Simulation summary

We ran HSE06 on the (011) facet of BaO3 (space group Aea2) (outermost layer a half layer of O, subsurface a half layer of Ba and O, from the bulk band edges) and found that its ionization energy is 4.75 eV. We ran HSE06 on the (131) facet of LiLa4CuO8 (space group Cmmm) (outermost layer a half layer of O, subsurface 2 La, from the bulk band edges) and found that its ionization energy is 6.59 eV. We ran r²SCAN+rVV10 with HSE06 band edges on O vacancy in SrSn2Cl6·5H2O (space group C2/c) (site 4e at 0 0.22 0.25, in equilibrium with the phases into which the crystal would decompose) (remark: further charges may be stable) and found that its E_f(q = +2, E_F = E_VBM) is -1.35 eV and its E_f(q = 0, E_F = E_VBM) is 0.91 eV. We ran PBE0 on a vacancy of Mg next to a vacancy of Mg in MgO (space group Fm-3m) (remark: v_Mg–v_Mg(-4) may not be converged) and found that its association energy (Va_Mg⁻² + Va_Mg⁻² → (Va_Mg-Va_Mg)⁻⁴, isolated defects minus complex) is -1.79 eV. When the (10-10) facet of HfMnSb2 (space group P-3m1) (outermost layer Sb, subsurface HfMn) is calculated with r2SCAN, the work function φ is 4.81 eV. We ran r²SCAN with HSE06 band edges on a H interstitial defect in BaHf(PO4)2 (space group C2/m) (under the most favorable growth conditions for the defect) (remark: further charges may be stable) and found that its defect formation energy at mid-gap is 1.25 eV. When the (001) facet of Ni3Ge (space group I4/mmm) (outermost layer NiGe, subsurface 2 Ni) is calculated with r2SCAN, the work function φ is 4.62 eV. When the (001) surface of Ca2NiRhSn4 (space group Amm2) (ending in Ca over 2 Sn and Ni and, on the other side, ending in Ca over 2 Sn and Rh) is calculated with r2SCAN, the average surface energy of the two slab faces is 0.67 J m-2 and the directionally averaged mean tensile surface stress f is 0.5 N/m. We ran r²SCAN+rVV10 with HSE06 band edges on a substitutional F impurity at the S site in Ba3ThSe5S2 (space group Imm2) and found that its (+1/0) donor level above the valence band is 0.76 eV, its (+1/0) donor level below the conduction band is 1.72 eV, its (0/−1) acceptor level above the valence band is 0.77 eV and its (0/−1) acceptor level below the conduction band is 1.72 eV. We ran r2SCAN on a dilute substitutional Ba impurity at the Ta site in epsilon-tantalum mononitride (space group P-62m) and found that its solution energy E_sol at solute saturation is 5.38 eV and its solute misfit volume is 10.2 Å³ per solute atom. We ran r2SCAN on the (001) facet of kusachiite (copper bismuthate) (outermost layer CuO4, subsurface 4 Bi, from the bulk band edges) and found that its electron affinity χ is 3.54 eV. When a vacant Se site in BaSrSn2Se4 (space group P2/m) (Wyckoff position 2n (0.26, 0.5, 0.26)) is calculated with DD-RSH-CAM (remark: further charges may be stable; By its imaginary polar vibration the perfect crystal would distort at 0 K, and these numbers are for the undistorted form), the (+2/0) transition level above the valence band is 1.17 eV and the (+2/0) transition level below the conduction band is 0.50 eV. We ran HSE06 on a complex of a substitutional Na impurity at the Cu site and a substitutional Mg impurity at the Cu site in cuprite copper(I) oxide and found that its net spin magnetic moment m_s at defect charge +1 is 0 μB. We ran HSE06 on the (110) facet of gadolinium titanate (space group Cmc2_1) (outermost layer O, subsurface Ti, from the bulk band edges) and found that its ionization energy is 7.30 eV. When the (001) facet of Ti5CN4 (space group Immm) (outermost layer a half layer of TiN, subsurface TiN, TiN and TiC and, on the other side, outermost layer a half layer of TiN, subsurface TiN and TiC) is calculated with r2SCAN, the average surface energy of the two slab faces is 2.21 J m-2 and the directionally averaged mean tensile surface stress f is 1.9 N/m. When the (11-20) surface of Sr3YCoO6 (space group R-3c) (ending in 2 Sr over 2 O, from the bulk band edges) is calculated with r²SCAN+U, the ionization energy is 3.52 eV. When a Cu antisite on the Nb site in Cu6NbVTe8 (space group P-42m) (under the most favorable growth conditions for the defect) is calculated with r²SCAN+rVV10 with HSE06 band edges (remark: further charges may be stable), the defect formation energy at mid-gap is 0.98 eV. We ran r2SCAN on a neutral vacant vanadium site in trivanadium tetrasulfide (space group C2/m) (Wyckoff 2a, (x, y, z) = (0, 0, 0), V-rich chemical potentials) and found that its formation energy before geometry optimization is 3.16 eV and its Δμ_tot is 2.8 μB. When a random alloy of Mo0.974Si0.026S2 (space group R3m) is calculated with r²SCAN+rVV10 (remark: The semilocal gap was 0.09 eV narrower at other k-points than at the end members' valleys, so the gap is too wide by about that), the volume is 18.0 Å³/atom. When the (11-1) facet of Ba2GeP2 (space group P2_1/c) (outermost layer P, subsurface Ba, from the bulk band edges) is calculated with HSE06, the ionization energy is 3.11 eV. We ran r²SCAN with HSE06 band edges on a substitutional Mg impurity at the Y site in CaY2ZrO6 (space group R3) (Wyck. 3a, frac. coords. 0 0 0.22, most defect-favoring growth limit) and found that its defect formation energy at mid-gap is 0.25 eV. We ran r²SCAN with HSE06 band edges on S vacancy in Cu2Al2SeS3 (space group C2) (site 4c at 0.25 0.27 0.74, in the growth that favours it most) (remark: further charges may be stable) and found that its defect formation energy at mid-gap is 2.19 eV. We ran r2SCAN on the (11-1) surface of NdNbO4 (space group C2/c) (ending in O over Nd) and found that its surface energy is 1.21 J m-2. When the (100) facet of La4As3 (space group I-43d) (outermost layer a half layer of As, subsurface 2 La) is calculated with r²SCAN+rVV10, the average surface stress (f_xx + f_yy)/2 (positive in tension) is 0.8 N/m.